Simulation summary

According to RPBE ΔSCF on r2SCAN+rVV10 geometries, a surface Ru atom (bonded to 9 Ru, and to N of the adsorbate; level with the adsorbate-free surface's top heavy atom) beside intact adsorbed pyridine on clean Ru(0001) surface (coverage 0.99 per nm²) (remark: its lab check passed, but had no case like this) has a Ru 3d5/2 BE (vs. E$_F$, one-point calibration to experiment) of 279.87 eV and a ΔE$_B$(Ru 3d5/2) relative to the substrate line of -0.13 eV.